DFT results

[GeCl$_3$]⁻(aq), trigonal-pyramidal shape, multiplicity 1 by B3LYP-D4/C-PCM with 12 explicit outer waters → mean distance from germanium to the coordinated chlorine atoms 2.371 Å, number of hydrogen bonds donated to outer-sphere water molecules 0.00, number of hydrogen bonds donated to the solute by outer-shell water molecules 4